Calculated properties

Q: What does PET-OMAD-S+D3(BJ) (machine-learned potential) give for neutral antisite In on the Ga sublattice (InGa) (site 2 of 3) in In3Ga3Se5Te (space group P3m1) (48-atom cell, from the pure elements)?
A: The energy of formation is 0.1 eV.

Task: estimate the optB86b-vdW result for Ir2AuSi2 (space group I4/mmm).
Answer: average DOS within approximately ±0.4 eV of the Fermi level 0.208 states/eV per atom